| Crystal | System | Functional | Remark | 0 K thermochemical limit for the reaction [eV] |
|---|---|---|---|---|
| dissociative ionization of gaseous CF3CO by electron impact to give CF3 + CO⁺ + 2 e⁻ | parent molecule: trifluoroacetyl radical | CCSD(T)//ωB97X-D3(BJ) | not checked against measurements | 14.20 |
| gas-phase electron-impact dissociative ionization e + C2F2 → CF⁺ + CF + 2e | parent molecule: difluoroacetylene | ωB97M-V//ωB97X-D3(BJ) | - | 13.97 |